K2FeCl5·H2O (Pnma, #62)
functional: r²SCAN+U
H quadrupolar coupling constant CQ (absolute value): 0.250 MHz
position of the highest-frequency peak in the hydrogen NQR spectrum: 0.196 MHz

SrMgAsH (P4/nmm)
functional: r2SCAN
Mg quadrupolar coupling constant CQ (absolute value): 1.02 MHz
position of the highest-frequency peak in the magnesium NQR spectrum: 0.307 MHz
As-site Vzz: 1.43 ×10²¹ V/m²
(Vxx − Vyy)/Vzz at the As site: 0.00
As quadrupolar coupling constant CQ (absolute value): 10.7 MHz
position of the highest-frequency peak in the arsenic NQR spectrum: 5.37 MHz

Cs3KCu2As2 (Pm)
functional: r²SCAN+rVV10
Cu quadrupolar coupling constant CQ (absolute value): 50.6 MHz
position of the highest-frequency peak in the copper NQR spectrum: 25.3 MHz

Pt6VSc (P4/mmm, #123)
functional: r2SCAN
V quadrupolar coupling constant CQ (absolute value): 3.85 MHz
position of the highest-frequency peak in the vanadium NQR spectrum: 0.826 MHz

NiRu2 (C2/c)
functional: r2SCAN
Ru quadrupolar coupling constant CQ (absolute value): 33.9 MHz
position of the highest-frequency peak in the ruthenium NQR spectrum: 9.82 MHz

Na(NH3)2Br (C2/c)
functional: r²SCAN+rVV10
N quadrupolar coupling constant CQ (absolute value): 3.74 MHz
position of the highest-frequency peak in the nitrogen NQR spectrum: 2.85 MHz
Br-site Vzz: 1.16 ×10²¹ V/m²
(Vxx − Vyy)/Vzz at the Br site: 0.36
Br quadrupolar coupling constant CQ (absolute value): 8.69 MHz
position of the highest-frequency peak in the bromine NQR spectrum: 4.44 MHz

LiBaSb (P63/mmc)
functional: r²SCAN+rVV10
Ba quadrupolar coupling constant CQ (absolute value): 12.8 MHz
position of the highest-frequency peak in the barium NQR spectrum: 6.40 MHz
Sb-site Vzz: 1.16 ×10²¹ V/m²
(Vxx − Vyy)/Vzz at the Sb site: 0.00
Sb quadrupolar coupling constant CQ (absolute value): 15.2 MHz
position of the highest-frequency peak in the antimony NQR spectrum: 4.57 MHz

ZnNi2La2 (P4/mbm, #127)
functional: r2SCAN
Ni quadrupolar coupling constant CQ (absolute value): 20.0 MHz
position of the highest-frequency peak in the nickel NQR spectrum: 10.0 MHz
Zn-site Vzz: 2.43 ×10²¹ V/m²
(Vxx − Vyy)/Vzz at the Zn site: 0.00
Zn quadrupolar coupling constant CQ (absolute value): 7.16 MHz
position of the highest-frequency peak in the zinc NQR spectrum: 2.15 MHz

Zn2RuLa8 (C2/m, #12)
functional: r2SCAN
Zn quadrupolar coupling constant CQ (absolute value): 7.45 MHz
position of the highest-frequency peak in the zinc NQR spectrum: 2.14 MHz

BaCu(CO3)2 (P-1)
functional: r²SCAN+U
Cu quadrupolar coupling constant CQ (absolute value): 69.3 MHz
position of the highest-frequency peak in the copper NQR spectrum: 34.7 MHz
C-site Vzz: 2.94 ×10²¹ V/m²
(Vxx − Vyy)/Vzz at the C site: 0.31

GaTi2C (R-3m, #166)
functional: r2SCAN
Ga quadrupolar coupling constant CQ (absolute value): 68.1 MHz
position of the highest-frequency peak in the gallium NQR spectrum: 34.1 MHz
C-site Vzz: 0.12 ×10²¹ V/m²
(Vxx − Vyy)/Vzz at the C site: 0.00

brannerite-type MgV2O6 (C2/m)
functional: r²SCAN+rVV10
V quadrupolar coupling constant CQ (absolute value): 5.55 MHz
position of the highest-frequency peak in the vanadium NQR spectrum: 1.18 MHz

BaSc(BO3)2 (C2/c)
functional: r2SCAN
Sc quadrupolar coupling constant CQ (absolute value): 12.6 MHz
position of the highest-frequency peak in the scandium NQR spectrum: 2.64 MHz
B-site Vzz: 2.66 ×10²¹ V/m²
(Vxx − Vyy)/Vzz at the B site: 0.04
B quadrupolar coupling constant CQ (absolute value): 2.61 MHz
position of the highest-frequency peak in the boron NQR spectrum: 1.30 MHz

VCrRh6 (P4/mmm)
functional: r2SCAN
Cr quadrupolar coupling constant CQ (absolute value): 2.36 MHz
position of the highest-frequency peak in the chromium NQR spectrum: 1.18 MHz

SnPtPdSr (R3m, #160)
functional: r2SCAN
Pd quadrupolar coupling constant CQ (absolute value): 146 MHz
position of the highest-frequency peak in the palladium NQR spectrum: 43.9 MHz
Sn-site Vzz: 19.8 ×10²¹ V/m²
(Vxx − Vyy)/Vzz at the Sn site: 0.00

CrSr3Sb2O9 (P-3m1, #164)
functional: r²SCAN+U
Sb quadrupolar coupling constant CQ (absolute value): 18.6 MHz
position of the highest-frequency peak in the antimony NQR spectrum: 5.58 MHz

LaHBrCl (R3m)
functional: r²SCAN+rVV10
H quadrupolar coupling constant CQ (absolute value): 0.028 MHz
position of the highest-frequency peak in the hydrogen NQR spectrum: 0.021 MHz
Br-site Vzz: 1.98 ×10²¹ V/m²
(Vxx − Vyy)/Vzz at the Br site: 0.00
Br quadrupolar coupling constant CQ (absolute value): 14.8 MHz
position of the highest-frequency peak in the bromine NQR spectrum: 7.39 MHz

BiAlGa (P-1, #2)
functional: r2SCAN
Al quadrupolar coupling constant CQ (absolute value): 5.56 MHz
position of the highest-frequency peak in the aluminum NQR spectrum: 1.50 MHz
Bi-site Vzz: -24.0 ×10²¹ V/m²
(Vxx − Vyy)/Vzz at the Bi site: 0.93
Bi quadrupolar coupling constant CQ (absolute value): 245 MHz
position of the highest-frequency peak in the bismuth NQR spectrum: 37.8 MHz

ZnPd3Sr2Sb4 (P-4m2, #115)
functional: r2SCAN
Zn quadrupolar coupling constant CQ (absolute value): 3.50 MHz
position of the highest-frequency peak in the zinc NQR spectrum: 1.05 MHz

Ga3Ru2NiSc3 (P-62m, #189)
functional: r2SCAN
Ni quadrupolar coupling constant CQ (absolute value): 17.6 MHz
position of the highest-frequency peak in the nickel NQR spectrum: 8.82 MHz
Ru-site Vzz: 4.94 ×10²¹ V/m²
(Vxx − Vyy)/Vzz at the Ru site: 0.00
Ru quadrupolar coupling constant CQ (absolute value): 55.0 MHz
position of the highest-frequency peak in the ruthenium NQR spectrum: 16.5 MHz

V2BaSiO8 (P-3, #147)
functional: r2SCAN
V quadrupolar coupling constant CQ (absolute value): 1.53 MHz
position of the highest-frequency peak in the vanadium NQR spectrum: 0.327 MHz
Si-site Vzz: -0.21 ×10²¹ V/m²
(Vxx − Vyy)/Vzz at the Si site: 0.00

LaGdS2 (R-3m)
functional: r2SCAN
Gd quadrupolar coupling constant CQ (absolute value): 37.2 MHz
position of the highest-frequency peak in the gadolinium NQR spectrum: 18.8 MHz
S-site Vzz: -0.09 ×10²¹ V/m²
(Vxx − Vyy)/Vzz at the S site: 0.26
S quadrupolar coupling constant CQ (absolute value): 0.154 MHz
position of the highest-frequency peak in the sulfur NQR spectrum: 0.078 MHz

TaSrK5P4 (Cc, #9)
functional: r²SCAN+rVV10
Ta quadrupolar coupling constant CQ (absolute value): 284 MHz
position of the highest-frequency peak in the tantalum NQR spectrum: 57.3 MHz

TaHfMg (Cmme, #67)
functional: r2SCAN
Hf quadrupolar coupling constant CQ (absolute value): 1063 MHz
position of the highest-frequency peak in the hafnium NQR spectrum: 223 MHz
Ta-site Vzz: -12.6 ×10²¹ V/m²
(Vxx − Vyy)/Vzz at the Ta site: 0.73
Ta quadrupolar coupling constant CQ (absolute value): 970 MHz
position of the highest-frequency peak in the tantalum NQR spectrum: 196 MHz